Calculated properties

compound	space group	theory	result
SrLaAlO4 (lanthanum strontium aluminate)	I4mm	DFT (PBEsol)	constant-volume pressure rise per kelvin at 300 K from DFT-PBEsol 5.01 MPa/K
LaRuGeSi	Cmcm	DFT (PBEsol)	constant-volume pressure rise per kelvin at 300 K from DFT-PBEsol 2.94 MPa/K
PdP2	I-42d	DFT (PBEsol)	constant-volume pressure rise per kelvin at 300 K from DFT-PBEsol 2.07 MPa/K
tetragonal zirconium(II) hydride	-	DFT (PBEsol)	constant-volume pressure rise per kelvin at 300 K from DFT-PBEsol 2.35 MPa/K; absolute value of the mean linear thermal expansion coefficient at 300 K (PBEsol) 6.2 ppm/K
Ca2LaAlO5	P4mm	DFT (PBEsol)	constant-volume pressure rise per kelvin at 300 K from DFT-PBEsol 5.90 MPa/K
half-Heusler ZrIrAs	-	DFT (PBEsol)	constant-volume pressure rise per kelvin at 300 K from DFT-PBEsol 3.49 MPa/K; magnitude of (∂P/∂T)_V at 300 K from PBEsol 3.49 MPa/K
NaTmTl2	Fm-3m	DFT (PBEsol)	constant-volume pressure rise per kelvin at 300 K from DFT-PBEsol 2.54 MPa/K; adiabatic compression heating coefficient at 300 K calculated with PBEsol 10.6 K/GPa
Ho3In	Pm-3m	DFT (PBEsol)	constant-volume pressure rise per kelvin at 300 K from DFT-PBEsol 2.11 MPa/K; magnitude of (∂P/∂T)_V at 300 K from PBEsol 2.11 MPa/K
M'-type erbium orthotantalate	-	DFT (PBEsol)	constant-volume pressure rise per kelvin at 300 K from DFT-PBEsol 3.75 MPa/K
LaAcC4	C2/m	DFT (PBEsol)	constant-volume pressure rise per kelvin at 300 K from DFT-PBEsol 2.69 MPa/K
PmRu2CP	Cmcm	DFT (PBEsol)	constant-volume pressure rise per kelvin at 300 K from DFT-PBEsol 4.01 MPa/K; absolute value of the mean linear thermal expansion coefficient at 300 K (PBEsol) 6.6 ppm/K
PaOs2	I-42d	DFT (PBEsol)	constant-volume pressure rise per kelvin at 300 K from DFT-PBEsol 5.66 MPa/K; absolute value of the mean linear thermal expansion coefficient at 300 K (PBEsol) 7.5 ppm/K
HfOsP	P-62m	DFT (PBEsol)	constant-volume pressure rise per kelvin at 300 K from DFT-PBEsol 6.14 MPa/K; magnitude of (∂P/∂T)_V at 300 K from PBEsol 6.14 MPa/K
Sc2Ni4PbSn	P4/mmm	DFT (PBEsol)	constant-volume pressure rise per kelvin at 300 K from DFT-PBEsol 6.19 MPa/K
CsCl-type TaW	-	DFT (PBEsol)	constant-volume pressure rise per kelvin at 300 K from DFT-PBEsol 4.20 MPa/K; absolute value of the mean linear thermal expansion coefficient at 300 K (PBEsol) 5.4 ppm/K
CaNbN2	R-3m	DFT (PBEsol)	constant-volume pressure rise per kelvin at 300 K from DFT-PBEsol 6.35 MPa/K